{"compound": "CrFePt2P2", "space_group": "P-62m", "method": "DFT (PBEsol)", "remark": "doubtful: it includes the strain energy of another functional's geometry", "formation energy from the elements [eV atom⁻¹]": -0.30}
{"compound": "GeSb2S4", "space_group": "R-3m, #166", "method": "MS2", "remark": "doubtful: it includes the strain energy of another functional's geometry", "energy per atom referenced to the R3m structure [meV atom⁻¹]": 106.6}